compound; space group; system; theory; remark; result
Br4Cl2HfIn2; C2/m, #12; -; r²SCAN+SOC; -; calculated minimum vertical band gap 3.236 eV
ClFeMoO4; P4/nmm, #129; sheet, 2 layers; optB88-vdW; not the ground state; EA 7.1 eV
N2NbOY; Ima2, #46; -; GGA-PBEsol; -; low-frequency dielectric constant 137
Pt7Rh2; P-31m, #162; -; PET-MAD-S 1.6 (machine-learned potential); -; K_0 224 GPa
CoNaNi2O6; C2/m, #12; chlorine substitutional on oxygen (ClO) (site 1 of 2), 1 in 30; r²SCAN; doubtful: the cell isn't fully relaxed; substitutional energy 1.2 eV
La2Rh4Si3Ti; C222, #21; lead substitutional on silicon (PbSi) (4-fold site), 1 in 9; GGA-PBEsol; -; DOS near E_F (about ±0.4 eV) 0.681 states/eV per atom
Fe2Mg; Fd-3m, #227; lead substitutional on magnesium (PbMg), 1 in 8; MS-PBEl; doubtful: it includes the strain energy of another functional's geometry; substitutional energy 0.1 eV
AlCuIrNi; -; (110) film, about 8 Å thick, with Co for the outermost Al; GGA-PBEsol; -; calculated bandgap energy 0.0 eV
Ca6Pd5; C2/m, #12; gold substitutional on palladium (AuPd) (site 1 of 3), 1 in 15; SOGGA; -; substitutional energy -0.3 eV
Co2Sc7Se2; Imm2, #44; (010) surface plane, 6.9 Å film; HSE; -; electron work function 3.8 eV
Fr3KBr4; Cmmm; -; LAK; -; V/N 47 Å^3/atom
SmOBr; P4/nmm; (100) surface, 3.9 Å film; r²SCAN; -; E_surf 0.4 J m⁻²
V3W; P4/mmm, #123; -; optB88-vdW; -; DOS near E_F (about ±0.4 eV) 1.347 states/eV per atom
As5Ga2In4P; Pmm2, #25; germanium substitutional on arsenic (GeAs) (site 3 of 5), 1 in 10; r²SCAN+SOC; doubtful: it includes the strain energy of another functional's geometry; substitutional energy 1.4 eV
As2BaMnO8; C2/m, #12; (100) surface plane, 8.1 Å film; PBEsol+DMFT; not the ground state; "largest local d moment surviving at long times in the paramagnet 2.664 μB; maximum equal-time d-shell moment 2.946 μB"
Ti5PdSb2; I4/mcm; -; SG4; doubtful: it includes the strain energy of another functional's geometry; E_f -0.6 eV per atom
Pt2Se6Sn; P-31m, #162; sheet, 1 layer; HSEsol; -; average electron effective mass 0.47 m_0
Ag2Au2BiSn; I4mm, #107; -; HSE; doubtful: it includes the strain energy of another functional's geometry; E_f 0.0 eV per atom
Mn3SiTa2; P63/mmc, #194; (10-10) surface plane, 4.2 Å film; GGA-PBEsol; -; net magnetic moment μ 0.3 Bohr magnetons per atom
AlIn2Sb3; Pmmn, #59; (010) surface plane, 11.7 Å film; HSE; -; calculated bandgap energy 0.0 eV
TaNb2WS8; Pmm2; -; SCAN+rVV10; -; DOS near E_F (about ±0.4 eV) 0.500 states/eV per atom
Ca2InZn3; Cm, #8; gallium substitutional on indium (GaIn), 1 in 4; r²SCAN; -; substitutional energy -0.1 eV
Fe2MnNi3; C2/m, #12; (100) surface plane, 14.9 Å film; SOGGA; -; net magnetic moment μ 1.8 Bohr magnetons per atom
Mg2LaPt; Cmcm; (010) surface, 10.3 Å film; rev-vdW-DF2; -; electron work function 2.8 eV
NiPt6W; P4/mmm, #123; neutral boron interstitial defect (B_i), 32-atom cell, from the pure elements; r²SCAN+rVV10; -; formation energy E_f 0.1 eV
Ag3CuHf4Mg4Zn4; P-43m, #215; -; PET-OMat-S (machine-learned potential); -; "transverse wave speed c_T in a polycrystalline solid 2.222 km s⁻¹; Debye temperature Θ_D from the average sound velocity 282.6 K"
F2O3Te2; P-1, #2; sheet, 1 layer; optB88-vdW; -; ionization potential 7.5 eV
PbMn2Cl6; P-31m; (11-20) surface, 9.7 Å film; r²SCAN; doubtful: the result may have an error that comes from the set-up or the analysis; max. atomic spin moment m_s 4.562 μB
CoPt6Sn; P4/mmm, #123; neutral tin vacancy defect (VSn), 32-atom cell, from the pure elements; GGA-PBEsol; -; formation energy E_f 2.5 eV
LaZrPd2Sb2; P-3m1; (10-10) surface, 7.9 Å film; GGA-PBEsol; -; E_surf 1.3 J m⁻²
anorpiment (arsenic(III) sulfide); P-1, #2; antimony substitutional on sulfur (SbS) (site 5 of 6), 1 in 24; DFT-LDA; -; "net magnetic moment of the simulation cell (spin only) 1 μB; max. atomic spin moment m_s 0.278 μB"
barium zincate; Pna21, #33; (010) surface plane, 7.3 Å film; HSE; -; calculated bandgap energy 3.5 eV